Simulation summary

Ta2CS, slab cut parallel to the (11-20) plane, about 8 Å thick (on the ordered crystal's own axes), with B for the outermost C by PBEsol -> electronic DOS in a window of about ±0.2 eV centered on the Fermi energy 0.550 states/eV per atom
HfTiVN3 (space group P3m1) by r²SCAN+rVV10 (remark: doubtful) -> electronic DOS in a window of about ±0.2 eV centered on the Fermi energy 0.495 states/eV per atom
D011 nickel trialuminide, (010) slab, 11.1 Å film by PBE -> electronic DOS in a window of about ±0.2 eV centered on the Fermi energy 0.363 states/eV per atom
tantalum metal (Ta) (space group Im-3m, #229), (111) slab, 10.4 Å film by PBE -> electronic DOS in a window of about ±0.2 eV centered on the Fermi energy 1.087 states/eV per atom
TaAl, (110) film, about 12 Å thick ({100} on the underlying cubic axes), with Si for the outermost Al by PBEsol -> electronic DOS in a window of about ±0.2 eV centered on the Fermi energy 0.559 states/eV per atom
CV2 (space group P-3m1, #164) by PBEsol -> electronic DOS in a window of about ±0.2 eV centered on the Fermi energy 0.547 states/eV per atom, average Fermi velocity 2.210 10⁵ m/s
iron monoboride (FeB), slab cut parallel to the (001) plane, about 7 Å thick by PBE -> electronic DOS in a window of about ±0.2 eV centered on the Fermi energy 0.818 states/eV per atom, spin polarisation near the Fermi level -54.15 %, largest on-site spin moment 1.757 μB
Pd4Se (space group P-421c, #114), (001) slab, 5.6 Å film by PBEsol -> electronic DOS in a window of about ±0.2 eV centered on the Fermi energy 0.818 states/eV per atom
copper(II) oxide (CuO) (space group P42/mmc, #131), (101) slab, 5.1 Å film by PBEsol -> electronic DOS in a window of about ±0.2 eV centered on the Fermi energy 0.651 states/eV per atom
Mn3FeTe4 (space group P-3m1, #164) by optB88-vdW -> electronic DOS in a window of about ±0.2 eV centered on the Fermi energy 0.752 states/eV per atom, spin polarisation near the Fermi level -6.94 %, largest on-site spin moment 3.498 μB
NiCu (space group C2/m, #12), (110) slab, 7.2 Å film by PBE -> electronic DOS in a window of about ±0.2 eV centered on the Fermi energy 1.206 states/eV per atom, spin polarisation near the Fermi level -66.36 %, largest on-site spin moment 0.547 μB
VNiSi (space group F-43m, #216) by PBE -> electronic DOS in a window of about ±0.2 eV centered on the Fermi energy 1.325 states/eV per atom, average Fermi velocity 1.361 10⁵ m/s, spin polarisation near the Fermi level 83.10 %, largest on-site spin moment 0.808 μB
Pt2GeSi (space group P21/m, #11), (010) slab, 7.3 Å film by PBE -> electronic DOS in a window of about ±0.2 eV centered on the Fermi energy 0.408 states/eV per atom
alpha-ThSi2-type strontium disilicide, (110) slab, 4.7 Å film by r2SCAN -> electronic DOS in a window of about ±0.2 eV centered on the Fermi energy 0.360 states/eV per atom
rutile vanadium dioxide (space group P42/mnm, #136) by RPBE -> electronic DOS in a window of about ±0.2 eV centered on the Fermi energy 0.799 states/eV per atom
Pt2Ni3Cu (space group P2/m, #10) by PBE -> electronic DOS in a window of about ±0.2 eV centered on the Fermi energy 1.520 states/eV per atom
WCo3 (space group Pm-3m) by PBE -> electronic DOS in a window of about ±0.2 eV centered on the Fermi energy 0.692 states/eV per atom, average Fermi velocity 2.369 10⁵ m/s, spin polarisation near the Fermi level -15.28 %, largest on-site spin moment 0.311 μB
vanadium disulfide (VS2) (space group P42/mnm, #136) by PBEsol -> electronic DOS in a window of about ±0.2 eV centered on the Fermi energy 0.771 states/eV per atom
Pt2Mo-type VNi2 (space group Immm, #71), (010) slab, 5.3 Å film by PW91 -> electronic DOS in a window of about ±0.2 eV centered on the Fermi energy 1.680 states/eV per atom
Ba3Al2Si2 (space group Immm, #71), (010) slab, 5.0 Å film by r2SCAN -> electronic DOS in a window of about ±0.2 eV centered on the Fermi energy 0.961 states/eV per atom
WNbO4 (space group Cmmm, #65), (010) slab, 10.6 Å film by r2SCAN -> electronic DOS in a window of about ±0.2 eV centered on the Fermi energy 0.434 states/eV per atom
Cu3Au-type MnNi3 by PBEsol -> electronic DOS in a window of about ±0.2 eV centered on the Fermi energy 1.086 states/eV per atom, spin polarisation near the Fermi level 4.91 %, largest on-site spin moment 3.084 μB; vs lab value: ordered moment = 3.2 μB (for Mn, ordered alloy)
Te (space group Pm-3m), (001) surface, 6.4 Å film by LDA -> electronic DOS in a window of about ±0.2 eV centered on the Fermi energy 0.776 states/eV per atom
ZnSiCS (space group R3m, #160), isolated sheet, 2 layers by PBE+D3(BJ) -> electronic DOS in a window of about ±0.2 eV centered on the Fermi energy 0.228 states/eV per atom
SrCdSi3 (space group I4mm), (100) surface, 4.6 Å film by PBE (remark: doubtful) -> electronic DOS in a window of about ±0.2 eV centered on the Fermi energy 0.389 states/eV per atom
In2PSb (space group R-3m, #166) by r2SCAN -> electronic DOS in a window of about ±0.2 eV centered on the Fermi energy 0.453 states/eV per atom, average Fermi velocity 7.990 10⁵ m/s
TaWMo, slab cut parallel to the (100) plane, about 8 Å thick (on the ordered crystal's own axes), with Nb for the outermost Mo by r2SCAN -> electronic DOS in a window of about ±0.2 eV centered on the Fermi energy 1.013 states/eV per atom
RhCo2 (space group P-3m1, #164), (10-10) slab, 6.8 Å film by PBEsol -> electronic DOS in a window of about ±0.2 eV centered on the Fermi energy 1.384 states/eV per atom, spin polarisation near the Fermi level -43.24 %, largest on-site spin moment 1.999 μB
cubic zirconium mononitride, (001) slab, 4.6 Å film by PBE -> electronic DOS in a window of about ±0.2 eV centered on the Fermi energy 0.449 states/eV per atom
Li7Sn2 (space group Cmmm), (110) surface, 11.9 Å film by RPBE (remark: doubtful) -> electronic DOS in a window of about ±0.2 eV centered on the Fermi energy 0.354 states/eV per atom
PtPdSi2 (space group Pmc21, #26), (010) slab, 18.0 Å film by optB86b-vdW -> electronic DOS in a window of about ±0.2 eV centered on the Fermi energy 0.423 states/eV per atom
cubic lanthanum trihydride by PBE+D3(BJ) (remark: doubtful) -> electronic DOS in a window of about ±0.2 eV centered on the Fermi energy 0.024 states/eV per atom